DFT results

At the RPBE+D3 level, a rhombohedral Li₄Mg₂AuGa(112̄0) slab (space group R3m) (4.6-Å-thick slab) (remark: doubtful: it includes the strain energy of another functional's geometry) shows a surface energy of 1.05 J/m².